First-principles data

Within optB88-vdW//rev-vdW-DF2, the dissociation of adsorbed CH₂C into adsorbed CHC and H on the Co/Si-terminated CoSi(100) surface (remark: the same calculation in rev-vdW-DF2 missed its lab check) is found to have a barrier height from the adsorbed reactant to the transition state of 0.92 eV. An O vacancy (charge +1; the missing O was bonded to 3 In and 1 Zn; nearest metals In at 2.1 Å, In at 2.5 Å, Zn at 2.6 Å, In at 2.9 Å and Zn at 3.4 Å) in amorphous In-Zn oxide (In:Zn = 1:1) was studied in HSE06 (remark: not checked against measurements; a learned potential made the glass; it may ionize in a larger cell), where its E(q) − [E(q+1) + E(q−1)]/2 (positive means charge state q is never stable) equals 0.70 eV. LaRh₂P₂ (space group P4/nmm, No. 129) (relaxed using the r2SCAN functional) was studied in PBEsol + Boltzmann transport with a constant mean free path (remark: the same calculation in r2SCAN missed its lab check; so anisotropic that a polycrystal's value can lie far from the mean), where its ordinary Hall effect (OHE) coefficient in a weak a-axis magnetic field at 295 K (negative for electrons) equals 6.20 ×10⁻¹⁰ m³/C, its R_H (ordinary, B → 0, B ∥ c, T = 295 K, negative if electron-like) equals 4.60 ×10⁻¹⁰ m³/C and its direction-averaged initial slope dρ_H/dB of the ordinary Hall resistivity at 295 K (negative if electron-like) equals 5.67 ×10⁻¹⁰ m³/C. hexagonal 2H-WS₂ (P63/mmc) with S sites 1% occupied by As (3.7×10²⁰ dopants/cm³) (layered bulk crystal, periodic neutral dopants, pristine r2SCAN+rVV10 cell, no SOC) was studied in r2SCAN on r2SCAN+rVV10 geometries (remark: the same calculation in HSE06 missed its lab check), where its calculated Δ(E_C − E_V) of the pristine host with the same density p of jellium-compensated holes equals 0.005 eV, its hole effective mass from the plasma frequency (undoped host in jellium, same p) equals 0.713 m₀ and its unscreened plasma energy of the undoped host at the same hole concentration with a jellium background equals 0.843 eV. A Ga atom (neighbours O at 1.84, 1.85 and 1.88 Å; nearest metal Zn at 2.83 Å; 1.7 Å from the defect) with the most spin in its sphere at an O vacancy holding one H (charge 0; as H on metal; the missing O was bonded to 1 Ga and 3 Zn; nearest metals Ga at 1.7 Å, Zn at 2.0 Å, Zn at 2.0 Å, Zn at 2.2 Å and Zn at 3.1 Å) in a-GaZnO (Ga:Zn = 1:5) was studied in LAK on r2SCAN geometries (remark: not checked against measurements; a learned potential made the glass; the isotropic part lacks core polarization; this form is never the stable one in HSE06), where its Fermi contact term of the ⁶⁹Ga nucleus equals 1603 MHz, its smallest-magnitude ⁶⁹Ga A-tensor principal value equals 1531 MHz, its ⁶⁹Ga hyperfine tensor eigenvalue of second-largest magnitude equals 1534 MHz and its largest-magnitude principal component of the gallium-69 hyperfine interaction equals 1742 MHz. the dissociative attachment process e + SnH₃Br → H⁻ + SnH₂Br in the gas phase was studied in CCSD(T)//ωB97X-D3(BJ) (remark: not checked against measurements), where its thermodynamic threshold energy at 0 K equals 2.42 eV. A Si atom (bonded to 1 H at 1.46 Å and 3 O at 1.61 to 1.62 Å; 2.6 Å into the amorphous SiO2 from the interface) in a stack of SiO2 on Si(001) (model 2) was studied in PBEsol ΔSCF on HSE06 geometries (remark: atoms' shifts narrowly missed their lab check; one small model of the interface; the frozen core made Si's shifts 12% too large in test molecules; includes this model's interface dipole), where its core-level shift (CLS) of Si 2p from its mean binding energy at interior sites of the silicon layer equals 2.82 eV, its initial-state component of the Si 2p chemical shift from the mean peak position inside the silicon equals 0.82 eV and its core-hole screening contribution to the Si 2p shift with respect to the average line inside the elemental silicon equals 2.00 eV. Within r2SCAN, O interstitial at the asymmetric Σ27 (1 4̄ 1)/(1̄1 4̄ 5) grain boundary in fcc Cu (35.4° misorientation) (rank 83 among 91 sites, lowest MLIP energy first, solute density 1.23 nm⁻²) (remark: not checked against measurements) is found to have a segregation energy relative to the most stable bulk Cu site (negative = bound) of -0.26 eV. The reaction PH3(g) + H* → PH2* + H2(g) (exchange with a surface group; the two bonds swap partners) at a surface Si atom on Si(001)-(2×1):H at an in-plane strain of −1.5% (2.29 nm² simulation cell) was studied in transition-state theory on HSE06-D3(BJ)//r2SCAN+rVV10 (remark: not checked against measurements), where its log10(rate/s⁻¹) per free site from the gas at 1 Torr, 400 °C equals -11.0, its log10(rate/s⁻¹) per free site from the gas at 1 Torr, 600 °C equals -7.8, its log10(rate/s⁻¹) per free site from the gas at 1 Torr, 800 °C equals -5.7, its log10(rate/s⁻¹) per free site from the gas at 1 Torr, 1000 °C equals -4.2, its log₁₀ of the first-order rate constant for reaction from the adsorbed state, in s⁻¹, at 400 °C equals -3.5 and its log₁₀ of the first-order rate constant for reaction from the adsorbed state, in s⁻¹, at 600 °C equals 0.1. A C atom (in C9H15Pt; bonded to H, 2 C and Pt; one of 4 alike) of the adsorbed product of the step Pt(MeCp)Me3 → C9H15Pt* + H* (Pt(MeCp)Me3 dissociates at a C-H bond of the ring's methyl) on Ru(0001), with a quarter layer of O in hcp hollows (2×2) (coverage 0.99 per nm²) was studied in r2SCAN on r2SCAN+rVV10 geometries (remark: the product may have lower forms), where its Bader charge on C in the ground state equals -0.09 e, its Bader atomic charge q(C) in the core-hole final state, hole charge counted equals -1.24 e, its number of electrons gained by the adsorbate on core-hole formation from Bader analysis, which overestimates the charge transfer equals 0.58 and its max–min spread in initial-state C 1s chemical shifts among like atoms equals 0.29 eV. Within PBEsol on HSE06 geometries, a vacancy of O next to a vacancy of O in monoclinic HfO2 (space group P21/c) (charge +1, spin 1/2, on the O site with 4 Hf at a mean 2.20 Å and the O site with 3 Hf at a mean 2.08 Å, about C1 symmetry, nucleus: Hf with 6 O at 2.03 to 2.22 Å, with the most spin) is found to have a local spin population from Voronoi analysis of 0.215 electrons. 5-atom Ru nucleus on an Ir(111) substrate (minimum-energy configuration found, non-reacted with the surface) was studied in PBEsol (remark: the same calculation in r2SCAN+rVV10 missed its lab check), where its island binding energy per atom with respect to well-separated adatoms (> 0 if bound) equals 0.82 eV, its energy to remove one atom from the cluster as an isolated adatom equals 1.08 eV, its per-atom energy with the bulk metal as zero equals 1.27 eV, its cluster binding energy per atom with respect to atoms in vacuum (> 0 if bound) equals 6.50 eV and its fragmentation energy into adsorbed clusters of 3 and 2 atoms equals 1.39 eV. Within rev-vdW-DF2, SiH2(CH3)2 adsorbed on Ni(111) (remark: some starts fell apart, so it may be short-lived) is found to have a ΔE_ZPE,ads of 0 eV, a net Bader charge of the adsorbate of -0.03 e, a ΔΦ_ads at an area of 0.85 nm² per adsorbate of -0.03 eV and a highest harmonic vibrational frequency of the adsorbate of 3013 cm⁻¹. An O atom (neighbours Ga at 1.89 Å (which has 3 O), Ga at 1.91 Å (5 O), Ga at 2.22 Å (5 O), Ga at 2.32 Å (5 O); 3.08 Å from the defect) at an O vacancy holding one H (charge 0; as H on metal; the missing O was bonded to 3 Ga; nearest metals Ga at 1.7 Å, Ga at 1.8 Å, Ga at 2.1 Å, Ga at 3.4 Å and Ga at 3.4 Å) in glassy Ga₂O₃ was studied in LAK on r2SCAN geometries (remark: a learned potential made the glass; this form is never the stable one in HSE06), where its integrated s spin density within the atom's PAW sphere equals 0.005 electrons and its p spin population ρ_p inside the atom's PAW sphere equals 0.072 electrons. Within r2SCAN ΔSCF on r2SCAN+rVV10 geometries, a surface Al atom (bonded to 5 O, and to Cl of the adsorbate; 1.9 Å below the adsorbate-free surface's top heavy atom) beside intact adsorbed InCl3 on a-Al₂O₃ functionalized with OH at 7.2 groups/nm² (areal coverage of 0.90 per square nanometer) (remark: its lab check passed, but had no case like this; one small patch, and a learned potential made the glass; the surface is metastable, as it has a lower form; its calibration, in a metal, may not carry over; a bond of the surface opens) is found to have an Al 2p3/2 core-level binding energy (CLBE, from the surface's pre-adsorption vacuum level, aligned to one measured peak) of 79.85 eV. the aqueous conversion of [NbOF2(OH)3]²⁻ (octahedral, singlet) to [NbO2F2(OH)]²⁻ (trigonal bipyramidal, singlet) (atom balance closed with H2O(liq)) was studied in r2SCAN-D4/SMD//B3LYP-D4 with no outer waters (remark: not checked against measurements), where its ΔG° at 25 °C equals 10.6 kJ mol⁻¹. interstitial O near the interface of Si4O5N2 on Si(001) (5.0 Å into the amorphous Si4O5N2 from interface 2, bonded to 1 N + 1 Si at charge 0, bonded to 2 Si at charge -2, Fermi level at the VBM of Si, against O2 molecules) was studied in HSE06 (remark: one site in one model; not converged with the cell's size; its depth differs with its charge; not checked against measurements), where its ΔH_f (q = -1) equals 0.70 eV. the gas-phase reaction TaEt5 → TaHEt4 + C2H4 was studied in CCSD(T)//PBE0-D3(BJ) (remark: not checked against measurements), where its 298 K reaction enthalpy equals 103.5 kJ mol⁻¹. Within r2SCAN+rVV10, the reaction Ru(tmm)(CO)3 → Ru(tmm)(CO)2* + CO* (Ru(tmm)(CO)3 = tricarbonyl(trimethylenemethane)ruthenium) at a full inhibitor layer of trichloro(propyl)silane (bound by Si(nPr)Cl3 → SiC3H7Cl2* + Cl*; 1.7 per nm²), less one molecule per cell, on pristine (100) surface of TiN (1.78 nm² periodic slab model) (remark: not checked against measurements; its electronic state is in doubt) is found to have a reaction energy before product desorption, relative to the separated reactants of -0.83 eV. Within rev-vdW-DF2, a Cp overlayer on the mixed Co/Si-terminated (110) face of CoSi₂ (periodic surface cell of 1.62 square nanometres) (remark: the surface itself rearranges) is found to have a Φ at 3.1 adsorbates per nm² of 3.55 eV and a mean Bader partial charge summed over each adsorbate, at 3.1 adsorbates per square nanometer of -1.65 e. the gas-phase dissociation BBr3(PMe3)⁺ → BBr3⁺ + PMe3 was studied in ωB97M-V//ωB97X-D3(BJ) (remark: not checked against measurements), where its D(0 K) equals 3.05 eV. N_i at the Σ3 (112)[11̄0] STGB in CsCl-type NiAl (1.24 solute atoms/nm²) was studied in PBEsol (remark: not checked against measurements), where its most-stable-site segregation energy, bulk NiAl same-site reference, negative when bound equals -0.65 eV. Within RPBE//rev-vdW-DF2, the reaction CH3CH(CH3)OH* → CH3CH(CH3)O* + H* on Si-terminated C49-TiSi2(021) (axes a < c < b) is found to have a barrier height from the adsorbed reactant to the transition state of 0.78 eV and an energy of the activated complex relative to the reactant in the gas phase of 0.73 eV. Within ωB97M-V//ωB97X-D3(BJ), the gas-phase protolysis MoOCl4 + (CH3)3CNH2 → MoO((CH3)3CNH)Cl3 + HCl (remark: this method missed its lab check on transition metals' reaction enthalpies) is found to have a ΔH_r(T = 298 K) of -37.5 kJ mol⁻¹, a Gibbs free energy of reaction at 100 °C and 1 bar of -25.7 kJ mol⁻¹, a Gibbs free energy of reaction at 200 °C and 1 bar of -22.1 kJ mol⁻¹, a Gibbs free energy of reaction at 300 °C and 1 bar of -18.6 kJ mol⁻¹ and a Gibbs free energy of reaction at 400 °C and 1 bar of -15.1 kJ mol⁻¹.